Calculated properties

When GeHfNb2 [Cmcm, no. 63] is calculated with r²SCAN, the EFG tensor eigenvalue V_zz for Hf is -14.2 ×10²¹ V/m², the η_Q(Hf) is 0.67, the magnitude of the Hf quadrupole coupling constant is 1158 MHz, the Hf NQR frequency ν_NQR (highest line) is 237 MHz, the EFG tensor eigenvalue V_zz for Ge is -2.48 ×10²¹ V/m² and the η_Q(Ge) is 0.60. When Br6Ra2V [P21/c, no. 14] is calculated with r2SCAN+U+rVV10, the average net Bader charge per Ra atom is 1.61 e, the average net Bader charge per V atom is 1.34 e and the average net Bader charge per Br atom is -0.76 e.